{"formula": "the gas-phase dissociative electron attachment e⁻ + TaCl4(NEt2) → TaCl4 + NEt2⁻", "xc": "r2SCAN-D4//ωB97X-D3(BJ)", "remark": "not checked against measurements", "thermodynamic threshold energy at 0 K [eV]": 2.58}
{"formula": "heavily germanium-doped 4H-SiC (P6_3mc) with 0.781% silicon-site substitution (3.8×10²⁰ cm⁻³)", "case": "periodically repeated neutral dopants, h site coordinated by 4 C, r2SCAN lattice constants of the pristine host, site symmetry 3m, no SOC", "xc": "LAK on r2SCAN geometries", "remark": "the same calculation in HSE06 missed its lab check; another form is close in energy, and other methods may prefer it", "theoretical change in Eg with doping (host-like valence edge to host-like conduction edge) [eV]": 0.003}
{"formula": "HfZrO4", "sg": "Pc, no. 7", "case": "V_O–Mg_Hf, polar orthorhombic phase, Hf and Zr in alternate (001) planes, charge -2, on the O site with 2 Hf at 2.13 to 2.25 Å and 2 Zr at 2.13 to 2.26 Å, atom: Hf with 6 O at 2.06 to 2.21 Å, 2.1 Å from the defect", "xc": "PBEsol ΔSCF on r2SCAN geometries", "remark": "such values missed their lab check, which had only other elements; the frozen core may make Hf's shifts 10 to 20% too large", "binding-energy shift of the Hf 4f photoemission peak from its position in the defect-free material [eV]": -1.05}
{"formula": "bare (001) surface of C54-TiSi2", "case": "C atom (bonded to 3 H and N; one of 4 alike) of intact adsorbed SiMe2(NMe2)2, adsorbate coverage of 0.64 per nm²", "xc": "r2SCAN+rVV10", "remark": "the thin slab distorts; the surface is metastable, as it has a lower form", "smallest bonded C–H distance [Å]": 1.09, "length of the longest carbon–hydrogen bond [Å]": 1.10, "C–N bond length [Å]": 1.49, "vertical offset Δz from the highest non-H atom of the pre-adsorption surface [Å]": 2.9}
{"formula": "rutile cell of 16 TiO2 formula units with substitution of 1 Al for Ti and 1 F for O", "case": "minimum-energy arrangement among those tried, cell and ions relaxed to zero stress, Cm, a ≤ b along the undistorted rutile axes, single-domain state, fixed cell, 0 K", "xc": "DFT (LDA)", "remark": "the same calculation in r2SCAN+rVV10 missed its lab check; the cell is polar, so this may be a frozen ferroelectric's response; undoped rutile TiO2 comes out much too soft", "large-signal permittivity along c over ±1 MV/cm": 197, "polarization change ΔP from 0 to 1 MV/cm along the stiffer of the ±c directions [μC/cm2]": 16.73, "stored energy per unit volume at 1 MV/cm applied along c in the stiffer sense [J/cm³]": 7.58, "induced polarization at 1 MV/cm in the softer direction along the c axis [μC/cm2]": 17.98, "electrostatic energy density stored under a field of 1 MV/cm applied in the softer sense of the c axis [J/cm³]": 8.15}
{"formula": "WO3", "sg": "P21/c, no. 14", "case": "Mg_W", "xc": "DFT-HSE06", "remark": "the host's gap is unsure", "transition level (+/-) above Ev [eV]": 1.45, "transition level (+/-) below Ec [eV]": 1.66}
{"formula": "gas-phase ligand exchange between WF6 and TiCl4 to form WClF5 and TiCl3F", "xc": "CCSD(T)//ωB97X-D3(BJ)", "remark": "not checked against measurements", "enthalpy change of the reaction at 298 K [kJ/mol]": 21.6}
{"formula": "rutile SnO2", "sg": "P42/mnm, no. 136", "case": "W_Sn, q = +2", "xc": "DFT-HSE06", "tungsten–oxygen distance for the 4 closest oxygen neighbors [Å]": 1.92, "W–O bond-stretching force constant (4 nearest O neighbours) [eV/Å²]": 9.4, "d(W–O) for the 5th–6th nearest O atoms [Å]": 1.95, "W–O stretching force constant for the 5th to 6th nearest O atoms [eV/Å²]": 6.5}
{"formula": "anatase TiO2 with 1 Nd for Ti and 1 interstitial H in 8 formula units", "case": "lowest arrangement found, stress-free, space group P1, the ideal anatase cell's axes a ≤ b", "xc": "DFT (LDA)", "remark": "not checked against measurements; the cell is polar, so this may be a frozen ferroelectric's response; includes local shifts around the defects", "ionic polarization calculated from formal charges [μC/cm2]": 7.0}
{"formula": "β-Si3N4(0001) with respective NH2 and NH surface densities of 6.0 and 6.0 nm⁻²", "case": "reaction N-SiH2I* + NH2 → N-SiH2(NH2)* + I (ligand's substitution by a radical; following N-H* + SiH2I2 → N-SiH2I* + HI; the grafted Si is bonded to one NH of the surface), 1.50 nm² supercell", "xc": "HSE06-D3(BJ)//r2SCAN+rVV10 with a ωB97M-V cluster correction", "remark": "not checked against measurements; its electronic state is in doubt", "energy change on going from infinitely separated reactants to surface-bound products, before any desorb [eV]": -1.44, "energy of desorption of the volatile reaction product [eV]": 0.34}
{"formula": "a-SiO2 with 4.1 surface OH sites per nm²", "case": "band of the bend of OH bonded to Si (mixed with the Si-O stretch of OH bonded to Si; motion of the slab's own bonds; the higher in wavenumber of 2 such; one mode per cell) at the reacting site before the step O-H* + SiHCl3 → O-SiHCl2* + HCl, cell area 1.5 nm²", "xc": "DFT-PBEsol", "remark": "such values missed their lab check in r2SCAN+rVV10; one small patch, and a learned potential made the glass; less sure, as it couples to atoms that were held", "harmonic wavenumber [cm⁻¹]": 852}
{"formula": "H2 adsorbed on the clean W(110) surface", "case": "coverage 0.88 per nm², reacted: split into 2 × H (on W), 1 H-H bond opened", "xc": "rev-vdW-DF2", "remark": "the same calculation in r2SCAN+rVV10 missed its lab check; other products may be lower", "ΔE_ads, reactive, from the gas phase (exothermic < 0) [eV]": -1.40}